Task: estimate the r2SCAN+rVV10 with HSE06 band edges result for MoSeTe on In2Se3-oct (remark: unreliable, as it has next to no gap; this method failed a lab check: barrier for holes).
Answer: VBM of In2Se3-oct relative to MoSeTe -1.384 eV